Compound	Functional	Remark	Thermochemical reaction threshold ΔE(0 K) [eV]
the gas-phase dissociative electron attachment e⁻ + BH2(NEtMe) → BH2⁻ + NEtMe	r2SCAN-D4//ωB97X-D3(BJ)	not checked against measurements; a ground state's spin is unsure	4.79